Computed values

Sr5Ga [P4/mmm] by DFT-r2SCAN → resistivity from phonons at 300 K (in the basal plane) 35.64 μΩ cm, resistivity from phonons at 300 K (along c) 38.62 μΩ cm, electrons' mean free path at 300 K 10.64 nm
Ti₂AlC MAX phase [P6₃/mmc] by DFT-r2SCAN → resistivity from phonons at 300 K (in the basal plane) 8.384 μΩ cm, resistivity from phonons at 300 K (along c) 32.89 μΩ cm, electron-phonon coupling constant λ 0.161, electrons' mean free path at 300 K 15.67 nm; vs experiment: resistivity 36 μΩ cm (211 MAX phase, 300 K), resistivity 22.6 μΩ cm (298 K, electrical conductivity)
titanium nitride (TiN) [P6₃/mmc] by DFT-PBEsol → resistivity from phonons at 300 K (in the basal plane) 25.53 μΩ cm, resistivity from phonons at 300 K (along c) 11.68 μΩ cm, electron-phonon coupling constant λ 0.368, electrons' mean free path at 300 K 6.114 nm; vs experiment: TiN (Fm-3m): resistivity 22 μΩ cm (298 K); TiN (face-centred cubic, Fm-3m): resistivity 21.7 μΩ cm
ZrNbTiN3 [P-3m1] by DFT-PBEsol (remark: doubtful) → resistivity from phonons at 300 K (in the basal plane) 70.07 μΩ cm, resistivity from phonons at 300 K (along c) 93.50 μΩ cm, electron-phonon coupling constant λ 0.326, electrons' mean free path at 300 K 6.026 nm
HfNbBN [R3m], on the lattice of HfNbCN by DFT-PBEsol → resistivity from phonons at 300 K (in the basal plane) 21.98 μΩ cm, resistivity from phonons at 300 K (along c) 20.48 μΩ cm, electron-phonon coupling constant λ 0.608, electrons' mean free path at 300 K 5.102 nm
HfMgAl₂ [P4/mmm], lattice fixed to that of HfZnAl₂ by DFT-PBEsol → resistivity from phonons at 300 K (in the basal plane) 5.568 μΩ cm, resistivity from phonons at 300 K (along c) 5.326 μΩ cm, electron-phonon coupling constant λ 0.141, electrons' mean free path at 300 K 28.04 nm
Ti₂CN [P6₃/mmc] by DFT-r2SCAN → resistivity from phonons at 300 K (in the basal plane) 28.27 μΩ cm, resistivity from phonons at 300 K (along c) 31.74 μΩ cm, electron-phonon coupling constant λ 0.579, electrons' mean free path at 300 K 4.038 nm
MgYAu2 [P63/mmc] by DFT-PBEsol → resistivity from phonons at 300 K (in the basal plane) 19.49 μΩ cm, resistivity from phonons at 300 K (along c) 21.85 μΩ cm, electron-phonon coupling constant λ 0.428, electrons' mean free path at 300 K 6.386 nm
SrCa₂Ga [P4mm] by DFT-r2SCAN → resistivity from phonons at 300 K (in the basal plane) 35.16 μΩ cm, resistivity from phonons at 300 K (along c) 29.61 μΩ cm, electron-phonon coupling constant λ 0.341, electrons' mean free path at 300 K 7.117 nm
Ti2VSn [P4/mmm], on the lattice of Ti2TaSn by DFT-PBEsol → resistivity from phonons at 300 K (in the basal plane) 64.51 μΩ cm, resistivity from phonons at 300 K (along c) 66.39 μΩ cm, electron-phonon coupling constant λ 0.698, electrons' mean free path at 300 K 2.326 nm
Au₂In₃ [P3̄m1] by DFT-r2SCAN → resistivity from phonons at 300 K (in the basal plane) 14.63 μΩ cm, resistivity from phonons at 300 K (along c) 18.48 μΩ cm, electron-phonon coupling constant λ 0.784, electrons' mean free path at 300 K 7.250 nm
ordered Ta₀.₅Nb₀.₅VC [P3m1] by DFT-r2SCAN → resistivity from phonons at 300 K (in the basal plane) 27.13 μΩ cm, resistivity from phonons at 300 K (along c) 23.18 μΩ cm, electron-phonon coupling constant λ 0.194, electrons' mean free path at 300 K 10.99 nm
Hf2MoCu [P4/mmm] by DFT-r2SCAN → resistivity from phonons at 300 K (in the basal plane) 26.32 μΩ cm, resistivity from phonons at 300 K (along c) 26.08 μΩ cm, electron-phonon coupling constant λ 0.616, electrons' mean free path at 300 K 3.910 nm
SrMgAl₃ [I4̄m2] by DFT-r2SCAN → resistivity from phonons at 300 K (in the basal plane) 11.57 μΩ cm, resistivity from phonons at 300 K (along c) 31.16 μΩ cm, electron-phonon coupling constant λ 0.238, electrons' mean free path at 300 K 16.57 nm
TiZnGa₂ [P4/mmm] by DFT-PBEsol → resistivity from phonons at 300 K (in the basal plane) 7.815 μΩ cm, resistivity from phonons at 300 K (along c) 7.015 μΩ cm, electron-phonon coupling constant λ 0.174, electrons' mean free path at 300 K 19.02 nm
TiRh3 [P63/mmc] by DFT-r2SCAN → resistivity from phonons at 300 K (in the basal plane) 21.54 μΩ cm, resistivity from phonons at 300 K (along c) 14.69 μΩ cm, electron-phonon coupling constant λ 0.487, electrons' mean free path at 300 K 5.968 nm